Computed values

* Si₀.₅Ge₀.₅(100)-(2×1) surface, each dimer atom capped by one F, etch step (*Ge)2GeF2 + H(g) → (*Ge)GeHF2 + *Ge• (H• breaking the Ge-Ge back bond; once the site has reacted with 1 F2), 1.22 nm² surface cell: rev-vdW-DF2//r2SCAN+rVV10 (remark: not checked against measurements; its electronic state is in doubt; one random arrangement of the alloy) reaction energy ΔE_r from the isolated reactants to the product -1.52 eV